Simulation summary

compound; space group; case; functional; remark; result
gas-phase dissociation Si(nPr)Cl → Si(nPr) + Cl; -; -; B2GP-PLYP-D3(BJ)//ωB97X-D3(BJ); not checked against measurements; bond cleavage energy at 0 K 4.47 eV
gas-phase dissociation Ti(SiH3)(OMe)3 → Ti(OMe)3 + SiH3; -; -; r²SCAN-D4//ωB97X-D3(BJ); not checked against measurements; bond cleavage energy at 0 K 2.10 eV
parkerite-type Rh3Bi2S2; -; structure relaxed with r2SCAN, axes chosen so that a > b > c; HSE06; -; ρλ product (constant mean free path, from the direction-averaged conductivity) 37.0 ×10⁻¹⁶ Ω m²
Sc-doped monoclinic ZrO2 (P21/c) with Sc on 18.8% of cation sites and charge-compensating vacancies on 4.69% of O sites; -; fully relaxed, single Zr26Sc6O61 SQS; r²SCAN+rVV10; "not checked against measurements; a more distorted form of the stress-free polar phase is lower"; ΔE relative to the polar Pca2_1 phase -51.3 meV per formula unit
amorphous WO3 with 4.1 OH per nm² (a model of tungsten's native oxide); -; "reaction [C2H3O2]* + Hf(NMe2)4 → NMe2* + [C2H3O2]Hf(NMe2)3 (Hf(NMe2)4 = tetrakis(dimethylamido)hafnium) at a full inhibitor layer of acetic acid (bound by AcOH + OH* → C2H3O2* + H2O; 3.4 per nm²), less one molecule per cell,, 1.46 nm² cell, gas at 10 Pa"; transition-state theory on HSE06-D3(BJ)//r²SCAN+rVV10; "not checked against measurements; from a constrained structure, not a true saddle; its electronic state is in doubt; may be too low, as electrons probably enter the slab's coarsely sampled conduction band; one patch of a glass that a learned potential made; with estimated vibrations"; log10(k/s⁻¹) from the adsorbed state at 250 °C -7.0
amorphous In2O3; -; "O atom (neighbours In at 2.07 Å (which has 4 O), In at 2.13 Å (4 O), In at 2.26 Å (5 O), In at 2.29 Å (5 O); 3.95 Å from the defect) at an O vacancy (charge +2; the missing O was bonded to 4 In; nearest metals In at 2.2 Å, In at 2.3 Å, In at 2.3 Å, In at 2.7 Å and In at 3.6 Å)"; r²SCAN; "not checked against measurements; a learned potential made the glass; includes a lasting rearrangement of the glass; without the cell's charged background, about 0.2 eV higher per unit of positive charge; with the core hole its sign may differ"; "O 1s binding energy shift in the initial-state approximation, relative to the O mean in the pristine film 1.12 eV; defect-induced initial-state shift in the O 1s binding energy of the same atom 0.65 eV"
aqueous conversion of [TaO(C2H4NO2)2(OH)(H2O)] (distorted pentagonal bipyramidal, singlet, ligand bound by 2 amine N and 2 carboxyl O) to [TaO(C2H4NO2)(C2H5NO2)(OH)2] (octahedral, singlet, ligand bound by 1 amine N and 2 carboxyl O, protonated at amine N); -; "balanced by liquid water; ligand, in any protonation state: glycinate"; PBE0-D3(BJ)/SMD//B3LYP-D4 with no outer waters; not checked against measurements; ΔG⦵ at 25 °C 4.0 kJ mol⁻¹
SnNb3S6; P63/mcm; r2SCAN structure; LAK; -; "ρ₀λ product along a (constant mean free path approximation) 25.8 ×10⁻¹⁶ Ω m²; c-axis ρ₀λ figure of merit in the constant-mean-free-path approximation 654 ×10⁻¹⁶ Ω m²; ρλ product (constant mean free path, from the direction-averaged conductivity) 38.0 ×10⁻¹⁶ Ω m²"
a-Si3N4 with 4.3 NH2/nm² and 4.3 NH/nm²; -; etch step (*N)2(*NH)SiF + HF(g) + H2O(g) → (*N)(*NH)SiF2 + *NH + H2O(g) (HF breaking the Si-N back bond (to *N), with H2O as the proton's relay), 1.16 nm² slab cell, reaction at the Si with starting bonds of 1.61 Å to F and 1.70, 1.78 and 1.82 Å to N, of which the 1.78 Å one is cleaved; r²SCAN+rVV10; "one patch of a glass that a learned potential made; one site of one small amorphous model; the surface is metastable, as it has a lower form"; "vacuum-referenced highest occupied eigenvalue of the slab prior to the step -4.75 eV; vacuum-referenced lowest unoccupied eigenvalue of the slab prior to the step -0.89 eV"
a-In-Zn-O (In:Zn = 1:3) containing an H_i defect; -; 153-atom cell, configuration 1; HISS + transition-state theory with r²SCAN prefactors; "a learned potential made the glass; the activation energy is too high, to judge by measurements"; "activation energy of diffusion for the defect in the +1 charge state, 100–400 °C 1.16 eV; log₁₀(D₀ / cm² s⁻¹) for charge state +1, 100–400 °C -1.4"
Si0.5Ge0.5 (001) 2x1, clean, fully strained to Si, in-plane strain −2.0%; -; reaction SiH3CH3(g) → SiH2CH3* + H* (dissociative adsorption) at the two atoms of one dimer (bare Ge and bare Ge), surface cell area 2.36 nm²; transition-state theory on r²SCAN+rVV10; "this method missed its lab check on barriers; one random arrangement of the alloy"; "log10 of the rate coefficient in s⁻¹ for crossing the barrier out of the adsorbed state at 800 °C 9.8; log10 of the rate coefficient in s⁻¹ for crossing the barrier out of the adsorbed state at 1000 °C 10.3"
Rh (rhodium metal); Fm-3m; C_i center; LAK + defect scattering theory; -; residual resistivity per atomic percent in the dilute limit 1.55 μΩ cm per at.%
rutile-phase TiO2 containing 2 Al in place of Ti and 1 vacant O site per 8 formula units; -; film orientation: (101), in-plane lattice: clamped to MoO2, space group: P1, configuration: lowest in energy found, axes: ideal rutile cell; PBEsol; the same calculation in PBEsol on the r2SCAN+rVV10 structure missed its lab check; "ion-clamped dielectric constant in the a direction 4.97; optical dielectric constant along the b axis 5.17; ε_∞ (E ∥ c) 6.27"
amorphous In-Ga-Zn oxide (In:Ga:Zn = 5:1:6); -; "In atom (bonded to 6 O; 2.73 Å from the defect) at interstitial H (charge +1; as a hydroxyl; nearest metals Zn at 2.6 Å, In at 2.7 Å, In at 2.7 Å, In at 2.9 Å and Zn at 2.9 Å)"; r²SCAN; "not checked against measurements; a learned potential made the glass; without the cell's charged background, about 0.2 eV higher per unit of positive charge; with the core hole its sign may differ"; "In 1s binding energy shift in the initial-state approximation, relative to the In mean in the pristine film 0.23 eV; defect-induced initial-state shift in the In 1s binding energy of the same atom 0.14 eV"
amorphous indium gallium zinc oxide with an atomic ratio of In:Ga:Zn = 1:2:1; -; mean spectrum of 8 random O atoms, defect-free quenched configuration #2, spectral broadening 1 eV, measured ZnO peak used as the energy calibration standard; r²SCAN with half a core hole; "such values missed their lab check; a learned potential made the glass"; "X-ray absorption onset E_onset at the O K edge (0.25 Mb criterion) 531.85 eV; O K-edge XAS intensity-weighted average energy (IWAE, 528–548 eV) 539.01 eV; O K-edge XANES peak energy (peak 1 of 2) 535.7 eV; energy of the 2nd of 2 peaks in the O K-edge XANES 538.3 eV"
M-phase (P21/c) Hf0.5Zr0.5O2 (001) film with 6 layers of metal ions and vacuum on both sides; -; alternating Hf and Zr planes, in-plane lattice parameters relaxed, as-cut areas used, clean surfaces; one-shot HSE06 on r²SCAN+rVV10 orbitals and geometries; "not checked against measurements; the film left that phase as it relaxed, and what it became depends on the search"; "surface excess energy per unit area relative to the parent crystal, averaged over both sides 1.051 J m-2; ΔE_tot w.r.t. the bulk P21/c phase 291.0 meV per cation"
amorphous indium gallium zinc oxide with an atomic ratio of In:Ga:Zn = 1:1:4; -; "In atom (bonded to 5 O; 3.24 Å from the defect) at an O vacancy holding two H (charge +2; as one H on metal and a hydroxyl; the missing O was bonded to 2 Ga and 1 Zn; nearest metals Ga at 1.8 Å, Zn at 1.9 Å, Ga at 2.0 Å, Ga at 3.2 Å and Ga at 3.4 Å)"; r²SCAN; "not checked against measurements; a learned potential made the glass; without the cell's charged background, about 0.2 eV higher per unit of positive charge; with the core hole its sign may differ"; "In 1s binding energy shift in the initial-state approximation, relative to the In mean in the pristine film -0.16 eV; defect-induced initial-state shift in the In 1s binding energy of the same atom -0.06 eV"
amorphous InGaZnO4; -; "O atom (bonded to 2 In, 1 Ga and 1 Zn; 3.34 Å from the defect) at interstitial H (charge -1; as H on metal; nearest metals Ga at 1.6 Å, Zn at 1.7 Å, In at 2.9 Å, Zn at 3.0 Å and Zn at 3.5 Å)"; HSE06 on r²SCAN geometries; "such values missed their lab check; a learned potential made the glass; usually not the lowest form at this charge; includes a lasting rearrangement of the glass"; NQCC C_Q for ¹⁷O 1.57 MHz
IrClBr2 + Cl⁻ channel of DEA to gaseous IrCl2Br2; -; -; ωB97M-V//ωB97X-D3(BJ); "not checked against measurements; a ground state's spin is unsure"; thermodynamic threshold energy at 0 K -1.40 eV
Co (cobalt); P63/mmc; cleavage through a sheet of interstitial H in the (0001) plane, hydrogen sheet concentration 9.56/nm², equivalent to 1 in every 2 primitive planar cells, neutral supercell, split at an interlayer distance of 1.98 Å; PBEsol; not checked against measurements; "rigid ΔW_sep per H atom (doped minus pure crystal) -0.56 eV; maximum traction under rigid separation 33.0 GPa; relative change in cohesive strength (peak traction) vs. the pure crystal -9.1 %"
amorphous In-Ga-O with In:Ga = 1:1; -; O atom (bonded to 1 In and 2 Ga at 1.80 to 2.09 Å), defect-free quenched configuration #1; LAK on r²SCAN geometries; "such values missed their lab check; a learned potential made the glass"; NQCC C_Q for ¹⁷O 2.76 MHz
wurtzite beryllia; -; Li_i center; DD-RSH-CAM; "a lower state may be missing; a further charge may be stable; this method missed its lab check"; "maximum stable charge state, q_max 1 e; lowest stable defect charge state 0.00 e"
180-degree domain wall lying in (100) in ferroelectric Pca21 HfO2; -; with the tetragonal pattern kept and the polar layers shifted by half a cell; HSE06 on r²SCAN+rVV10 geometries; "not checked against measurements; the top may be too high, as the path runs back on itself; no true barrier, as the top lies below an end in this method"; areal energy barrier for the whole domain wall to move by one step, oxygen not leaving its cation tetrahedron -4.0 mJ/m²
Σ3 (441)‖(225)[1-10] asymmetric tilt grain boundary in CsCl-type RuAl; -; -; r²SCAN; -; "d_min(Al-Al) 2.49 Å; minimum Al–Ru separation 2.42 Å; d_min(Ru-Ru) 2.30 Å"